a calculation of effective masses (r2SCAN on HSE06's structure, without spin-orbit coupling) predicts that phosphorus mononitride (PN) (No. 62) has a smallest principal effective mass of holes of 0.39 m_e, an effective hole mass mh* along the direction of largest mass of 4.03 m_e, a vertical energy spacing from the valence band edge to the next band below of 0.71 eV, a minimum energy separation to the next conduction band for states near the CBM of 0.06 eV and a minimum VB1–VB2 splitting over states near the VBM of 0.39 eV.